Computed values

We ran r2SCAN shifted to the HSE06 gap on trigonal Na₂BaPtH₈ (P-3m1) and found that its refractive index at 589 nm (across c) is 1.93 and its refractive index at 589 nm (along c) is 1.92.
We ran r²SCAN on monoclinic MgPt₆B₃ (Cm) and found that its permittivity at 633 nm (ε1) is -4.8 and its permittivity at 633 nm (ε2) is 24.